crystal & case & theory & remark & activation barrier from the separately adsorbed reactants [eV] \\
\hline
the reaction Mo(C6H6)(CO)3* + O* → Mo(CO)3* + cyclo[CH(O)CHCHCHCHCH]* on Mo(110) precovered with 9.1 O per nm² & 1.75 nm² cell & optB88-vdW//rev-vdW-DF2 & the same calculation in rev-vdW-DF2 missed its lab check on clean surfaces' barriers; the path's real top is probably higher; only an estimate, as no saddle converged & 4.30 \\
reaction Ir(EtCp)(CO)2* + O* → Ir(cyclo[C(CHCH3)CHCHCHCH])(CO)2* + OH* on Ir(111) precovered with 7.4 O per nm² & A = 1.61 nm² & rev-vdW-DF2 & this method missed its lab check on clean surfaces' barriers & 1.18 \\
the reaction ZrF4* + H* → ZrF3* + HF* on Al-terminated D023-ZrAl3(110) & - & optB88-vdW//rev-vdW-DF2 & the same calculation in rev-vdW-DF2 missed its lab check; a lower minimum lies just before the saddle & 3.22 \\
the reaction Pt(CH3)2(cod)* + O* → Pt(cyclo[CH2CH2CHCHCH2CHCHCH])(CH3)2* + OH* on Pt(111) & cod: 1,5-cyclooctadiene & r2SCAN+rVV10//rev-vdW-DF2 & the same calculation in rev-vdW-DF2 missed its lab check & 1.12 \\